Simulation summary

crystal & case & theory & remark & absolute height of the 1st of 2 peaks in the oxygen K-edge absorption spectrum [Mb] & σ$_{peak}$ (O K-edge, 2nd of 2 peaks) [Mb] \\
\hline
amorphous phase of InGaZnO$_{4}$ (3 K/ps quench) & O atom (neighbours In at 2.07 Å (which has 6 O), In at 2.10 Å (5 O), In at 2.18 Å (5 O)), defect-free, melt-quenched sample 2, broadened by 1 eV, energy scale aligned to the experimental peak of ZnO & r2SCAN with a full core hole & not checked against measurements; a learned potential made the glass & 1.11 & 0.83 \\